[r²SCAN+rVV10] Ge(100)-(2×1) with mixed OH/H termination (one OH and one H on every dimer, all OH on a common side of the row) in which 1.6 OH/nm² have been swapped for Cl, removal of one surface atom as GeCl(g), periodic surface cell, 1.28 nm² in area (remark: not checked against measurements; an upper bound): lowest removal energy found among the sites, with any ligands supplied by the surface = 4.74 eV
[HSE06 on r²SCAN geometries] amorphous 2:1:3 indium-gallium-zinc oxide, O atom (bonded to 1 In and 2 Zn at 1.86 to 2.09 Å), quenched structure 3, no defects (remark: such values missed their lab check; a learned potential made the glass): C_Q (e²qQ/h) of ¹⁷O = 3.95 MHz
[rev-vdW-DF2//r²SCAN+rVV10] otherwise bare Si(001)-2×1, reaction CH3* → CH2* + H* (decomposition of an adsorbed fragment; the group's H moves to a surface Si atom that is bonded to its site, and its C atom bonds to a surface Si atom that is bonded to its site) at neighbouring atoms of two dimers in one row (Si-CH3 and Si-H), simulation box cross-sectional area: 2.36 nm2 (remark: not checked against measurements): reaction energy (to the product, at the best site found) = 0.07 eV
[DD-r²SCAN] β-Si3N4, complex formed by a N vacancy defect and Hf substituting for Si, global-minimum configuration found for each charge state (remark: the supercell may bias an open shell's anisotropy; not checked against measurements): biaxial strain coefficient of the formation energy, (001) plane, tensile strain positive, charge state q = 0 = -173 meV/%, strain derivative of the defect formation energy for uniaxial stress along [100] (tensile strain positive), charge state 0, minimum over defect orientations = -65 meV/%, strain derivative of the defect formation energy for uniaxial stress along [100] (tensile strain positive), charge state 0, maximum over defect orientations = -32 meV/%
[r²SCAN + one-dimensional multiphonon theory with HSE06 coupling] cubic BAs (F-43m), Cr on B's site, net spin 2 μB at charge +1 and 3 μB at charge 0 (remark: may be a broken-symmetry spin state; the carrier changes its orbital on the way; from an extrapolated curve; such values missed their lab check badly, and real capture can be far faster): direct nonradiative multiphonon hole capture cross section at T = 300 K, initial charge state 0 = 1.5e-14 cm²
[PBEsol on r²SCAN geometries] excess Ir atom in non-crystalline La2O3, in charge state +1, mean value across supercells (remark: not checked against measurements; a learned potential made the glass; the glass settles at the lowest site, which raises the barrier): migration barrier over 10 Å from the lowest-energy site = 3.76 eV
[r²SCAN + harmonic transition-state theory] Si dangling bond with three Si back-bonds in the near-interface region of Si(001) covered by Al2O3, 0.5 Å into the Si from interface 2, the lower (001) face of Si against Al2O3, total charge 0, reaction: Si-H + H′2 → Si-H′ + HH′ (remark: one path at one site in one model; only H's modes are counted; no tunnelling; the same calculation in HSE06 missed its lab check): H/D KIE for the forward step at 125 °C = 2.7, H/D KIE for the forward step at 400 °C = 2.3, deuterium kinetic isotope effect (k_H/k_D) for the backward reaction at 125 °C = 2.8, deuterium kinetic isotope effect (k_H/k_D) for the backward reaction at 400 °C = 2.3
[ωB97X-D3(BJ)] gaseous Te(NH2)(NEt2)⁺, doublet, cation of: amido(diethylamido)tellurium (remark: the ion is at best metastable): zero-point energy = 4.513 eV